Calculated properties

Within r2SCAN+rVV10, the etch step (*O)SiF3 + COF2(g) → *OCOF + SiF4(g) (COF2 breaking the last Si-O back bond; once the site has reacted with 2 HF) on amorphous SiO2 with 4.1 OH per nm² (at the Si that starts bonded to F at 1.56, F at 1.57, F at 1.57 and O at 1.60 Å, whose 1.60 Å bond breaks, 1.45 nm² cell) (remark: one patch of a glass that a learned potential made; one site of one small amorphous model; the surface is metastable, as it has a lower form) is found to have a highest occupied level of the slab (before the step, relative to vacuum) of -8.19 eV, a lowest unoccupied level of the slab (before the step, relative to vacuum) of -1.76 eV and a change in the cell's outward dipole (at the transition state, from the surface before the step) of -0.15 e Å.
The etch step H(g) → H (on the site's neighbour Si), with the surface's Ge-Si parted (the first reaction of H• near the Si-Si back bond of (*GeF)(*Si)2SiF) on Si0.5Ge0.5(100)-(2×1):F (one F per dimer atom) (at a site with one Si that starts bonded to Si at 2.35, Ge at 2.40, Ge at 2.40 and Ge at 2.40 Å, 1.22 nm² cell) was studied in r2SCAN+rVV10 (remark: its k-points omit Γ, so the gap may be too wide; one random arrangement of the alloy), where its highest occupied level of the slab (before the step, relative to vacuum) equals -7.05 eV and its lowest unoccupied level of the slab (before the step, relative to vacuum) equals -5.64 eV.